r²SCAN+rVV10 gives ZrO2 in the polar orthorhombic Pca2₁ phase with Al on 12.5% of the cation sublattice, layered by filling adjacent cation planes ⊥ b in turn, and charge-compensating vacancies on 3.12% of O sites (σ = 0, Zr28Al4O62 supercell) (remark: not checked against measurements; the polar phase is strongly distorted) an a of 5.221 Å, a lattice parameter b of 5.020 Å and a unit-cell edge c of 5.066 Å.